Within DFT (PBEsol), Zn2HgMgTe3Se (Cm) is found to have a longitudinal sound speed in the polycrystalline material of 3.469 km/s, a shear sound speed (polycrystalline) of 1.746 km/s and a Debye temperature (elastic) of 189.3 K.
Ga2Ti6N (I4/mmm) was studied in MACE-MPA-0 (machine-learned potential) (remark: doubtful), where its longitudinal sound speed in the polycrystalline material equals 6.170 km/s, its shear sound speed (polycrystalline) equals 3.101 km/s and its Debye temperature (elastic) equals 419.8 K.
Within DFT (PBEsol), MoNbSi (Ima2) is found to have a longitudinal sound speed in the polycrystalline material of 6.941 km/s, a shear sound speed (polycrystalline) of 3.832 km/s and a Debye temperature (elastic) of 514.5 K.
LuYSbTe (C2/m) was studied in HSE06 hybrid DFT, where its longitudinal sound speed in the polycrystalline material equals 3.923 km/s, its shear sound speed (polycrystalline) equals 2.239 km/s and its Debye temperature (elastic) equals 242.1 K.
Al3InMg2Y3La3 (Imm2) was studied in DFT (PBEsol), where its longitudinal sound speed in the polycrystalline material equals 4.472 km/s, its shear sound speed (polycrystalline) equals 2.610 km/s and its Debye temperature (elastic) equals 290.6 K.
Ba4PN (P2/m) was studied in DFT (PBEsol), where its longitudinal sound speed in the polycrystalline material equals 2.360 km/s, its shear sound speed (polycrystalline) equals 1.142 km/s and its Debye temperature (elastic) equals 111.5 K.
Within DFT (PBEsol), antiperovskite Sc3BPb is found to have a longitudinal sound speed in the polycrystalline material of 5.504 km/s, a shear sound speed (polycrystalline) of 3.455 km/s and a Debye temperature (elastic) of 418.2 K.
Within PET-MAD-S 1.6 (machine-learned potential), V2RbCsAs4 (F-43m) is found to have a longitudinal sound speed in the polycrystalline material of 3.636 km/s, a shear sound speed (polycrystalline) of 0.952 km/s and a Debye temperature (elastic) of 97.85 K.